- orthorhombic BCr₂ in Fddd, under biaxial strain of +3.6% in the (001) plane, other dimensions fixed: SOGGA density of electronic states g(E) within roughly 0.4 eV on either side of the Fermi level 0.884 states/eV per atom
- orthorhombic Co₄Nb₃Ru₅ in Pmmm: LDA density of electronic states g(E) within roughly 0.4 eV on either side of the Fermi level 1.092 states/eV per atom
- monoclinic C₃Ge₄PbSi₆ in Cm: MS1 density of electronic states g(E) within roughly 0.4 eV on either side of the Fermi level 0.167 states/eV per atom
- trigonal ordered MoReS₁.₅Te₂.₅ in P3m1, at a pressure of 2 GPa: HSE06 density of electronic states g(E) within roughly 0.4 eV on either side of the Fermi level 0.240 states/eV per atom, spin polarization ratio near the Fermi energy 40.24 %, maximum local spin moment 0.750 μ_B
- hexagonal NbS₄Se₄W₃ in P6̄m2: r2SCAN+D3(BJ) density of electronic states g(E) within roughly 0.4 eV on either side of the Fermi level 0.208 states/eV per atom
- trigonal C₆Ta₃Ti₂W in P3̄m1, uniaxial strain ∥ [112̄0]: +1%, transverse dimensions constant: optB88-vdW density of electronic states g(E) within roughly 0.4 eV on either side of the Fermi level 0.338 states/eV per atom
- trigonal Al₄As₃In₂N₃ in P3m1, under +3% shear between [0001] and [11̄00]: WC density of electronic states g(E) within roughly 0.4 eV on either side of the Fermi level 0.096 states/eV per atom
- tetragonal CoF₃Rb in P4/mmm: PBEsol density of electronic states g(E) within roughly 0.4 eV on either side of the Fermi level 0.702 states/eV per atom, maximum local spin moment 2.640 μ_B [experimental value: CoF3Rb (phase not stated): ordered moment = 3 μB (for Co, 4.2 K)]
- tetragonal Ge₃Nb₅, at a pressure of 10 GPa: HSEsol density of electronic states g(E) within roughly 0.4 eV on either side of the Fermi level 0.325 states/eV per atom
- hexagonal Ge₆Ir₆U in P6/mmm: PBEsol+SOC (remark: not the ground state) density of electronic states g(E) within roughly 0.4 eV on either side of the Fermi level 0.697 states/eV per atom, maximum local spin moment 1.521 μ_B, maximum on-site orbital magnetic moment (absolute value) 1.903 μ_B
- trigonal AuInNi₈Sn₂ in P3m1, at a pressure of 8 GPa: r2SCAN+SOC density of electronic states g(E) within roughly 0.4 eV on either side of the Fermi level 0.751 states/eV per atom
- Mg3IrO6 in R-3: AM05 density of electronic states g(E) within roughly 0.4 eV on either side of the Fermi level 0.619 states/eV per atom
- monoclinic Fe₃Si₄ in C2/m, AFM stacking of FM (010) layers: PBEsol density of electronic states g(E) within roughly 0.4 eV on either side of the Fermi level 0.878 states/eV per atom, maximum local spin moment 0.303 μ_B, total energy with respect to the ferromagnetically initialised solution 1.31 meV per Fe atom
- monoclinic Al₉Cu₂ in P2₁/c: AM05 density of electronic states g(E) within roughly 0.4 eV on either side of the Fermi level 0.341 states/eV per atom
- monoclinic Co₅Ni₅Pd₂ in C2/m, (010) biaxial strain, ε = -1%: r2SCAN density of electronic states g(E) within roughly 0.4 eV on either side of the Fermi level 0.862 states/eV per atom, spin polarization ratio near the Fermi energy -68.94 %, maximum local spin moment 2.025 μ_B, strain-induced change in total energy 2.116 meV per atom, half-trace of the in-plane stress tensor (compression negative) -2.958 GPa
- cubic O₁₂ReU₃ in Im3̄m: PBEsol (remark: doubtful) density of electronic states g(E) within roughly 0.4 eV on either side of the Fermi level 0.790 states/eV per atom, spin polarization ratio near the Fermi energy 12.52 %